Computed values

Ta-Cr-Ni compound Ta5Cr4Ni in P4/mmm, No. 123 by PBEsol => lowest Γ-point phonon frequency excluding acoustic modes (imaginary reported as negative) 35.25 1/cm
Ge2Bi2S5, two-dimensional (2D) nanosheet by r2SCAN => electron effective mass 0.17 m_e
lithium silver iodide (Li3AgI4) in Pc, No. 7 by PBEsol+D3(BJ) (remark: doubtful: it includes the strain energy of another functional's geometry) => formation energy -1.25 eV per atom
copper germanide (Cu2Ge3) in P6_3/mmc, No. 194 by HSE06 => bulk elastic modulus 91 GPa